Simulation summary

bare monoclinic WO3(001), ordered monolayer of the carboxylic acid C12H25NO2 (R-COOH → RCOO* + H*, R = 11-aminoundecyl, H* on a surface anion), 3.69 molecules per nm², 2 per cell by rev-vdW-DF2 (remark: this kind of calculation missed its lab check; such tilts were far too large; protons moved, so the layer isn't quite the equation's product) => mean chain tilt from the substrate normal 48.5 deg